When a Sn2GeSi(001) slab in P2_1/m (film thickness: 7.0 Å, termination: H) is calculated with r²SCAN+rVV10, the CBM depth below vacuum is 3.84 eV.
When a Ga atom occupying an Al lattice site (site 3 of 4) in Ru4Cu3Al7 in P4/mmm (doped with 14.3% gallium) is calculated with r2SCAN meta-GGA, the D(E) averaged from about 0.4 eV below to about 0.4 eV above E_F is 0.325 states/eV per atom.
When a Bi atom occupying a Te lattice site (site 3 of 7) in HgZn7SeTe7 in Pm (site fraction 1/14) is calculated with HSE06 hybrid DFT, the theoretical occupied-unoccupied gap is 0.000 eV.
We ran DFT (PBEsol) on Pd substituting for Ni in HNiOF in R3m (1 in 7) (remark: doubtful: the run may have ended in a false, metastable or unconverged electronic or spin state) and found that its net spin magnetisation per cell is 10 Bohr magnetons.
When the (11-20) surface of GaBAs2 in P3m1 (3.7 Å film) is calculated with SCAN, the CBM depth below vacuum is 4.18 eV.
We ran mBEEF on a neutral H interstitial in SrSi2 (strontium disilicide) in R-3m (periodic cell with 24 atoms) and found that its D(E) averaged from about 0.4 eV below to about 0.4 eV above E_F is 0.194 states/eV per atom.
We ran DFT (PBEsol) on TiTaAl4 in Cmcm and found that its compression modulus is 130 GPa.
When an As atom occupying a Co lattice site in L12 TaCo3 in Pm-3m (site fraction 1/24) is calculated with SOGGA11, the D(E) averaged from about 0.4 eV below to about 0.4 eV above E_F is 1.029 states/eV per atom.
We ran DFT (PBEsol) on Cu substituting for Ni in Sc3NiAu2 in P4/mmm (1 in 4) and found that its D(E) averaged from about 0.4 eV below to about 0.4 eV above E_F is 0.806 states/eV per atom.
We ran rVV10 on ScBi2SbSe6 in Cm and found that its theoretical minimum vertical band gap is 0.867 eV.
When a (0001) film of Mg6Ir2Rh (about 8 Å thick (on the ordered crystal's own axes)) is calculated with BLYP, the D(E) averaged from about 0.2 eV below to about 0.2 eV above E_F is 0.417 states/eV per atom.
When Cu2AlGaBr8 in C2 is calculated with r2SCAN meta-GGA, the photon energy at which the absorption coefficient reaches 10 μm⁻¹ is 4.550 eV, the optical reflectance for 589 nm light is 12.16 %, the real refractive index (589 nm) is 2.071, the extinction coefficient at 589 nm is 0.001, the real refractive index (193 nm) is 2.213 and the extinction coefficient at 193 nm is 0.446.
We ran MACE-MPA-0 (machine-learned potential) on Sr6ZnBi2 in P-62m and found that its elastic stiffness constant C44 is 16.69 GPa, its polycrystalline Poisson's ratio ν (Hill average) is 0.222, its polycrystalline longitudinal sound velocity is 2.915 km/s, its polycrystalline shear wave velocity is 1.742 km/s and its θ_D from elastic constants is 169.9 K.
We ran HSE06 hybrid DFT on a Co atom occupying a Pd lattice site in Ti6PdSb in Pm-3 (site fraction 1/4) and found that its D(E) averaged from about 0.4 eV below to about 0.4 eV above E_F is 0.681 states/eV per atom.
We ran N12 on an In5N2AsSb2(010) slab in Cm (4.0 Å thick film) and found that its CBM depth below vacuum is 3.31 eV.
We ran PET-MAD-S 1.6 (machine-learned potential) on HfTaNb in I4mm and found that its compression modulus is 119 GPa.
We ran r2SCAN meta-GGA on WMoAl10 in P312 and found that its length of lattice vector a is 4.868 Å and its unit-cell edge length c is 8.820 Å.
When a Ti2Ni3Si4(11-20) slab in P-3m1 (3.8 Å thick film) is calculated with DFT (PBEsol), the D(E) averaged from about 0.2 eV below to about 0.2 eV above E_F is 0.818 states/eV per atom.
We ran r2SCAN meta-GGA on a LaZnSi(100) slab in I-4m2 (6.3 Å thick film) and found that its average distance from each atom to its closest neighbor is 2.632 Å, its slab thickness d between the centres of the outermost atoms is 4.253 Å and its smallest interatomic separation is 2.337 Å.
We ran HSE06 hybrid DFT on Au substituting for Cd in CdSiP2 in I-42d (1 in 10) and found that its energy of substitution is 1.25 eV.
When a CaLaCuTe3(010) slab in P2_1/m (6.4 Å thick film) is calculated with r²SCAN+rVV10, the CBM depth below vacuum is 3.54 eV.
When a Sr2ZnPAs(110) slab in Cmc2_1 (12.2 Å thick film) is calculated with DFT (PBEsol), the specific surface energy is 0.95 J m⁻².
We ran r2SCAN meta-GGA on a TiRu4Ge3(100) slab in I4/mmm (8.5 Å thick film) (remark: doubtful) and found that its D(E) averaged from about 0.2 eV below to about 0.2 eV above E_F is 0.551 states/eV per atom.
When Ni substituting for Cu in CaCuSn in P4/nmm (1 in 8) is calculated with r2SCAN meta-GGA, the energy of substitution is 0.01 eV.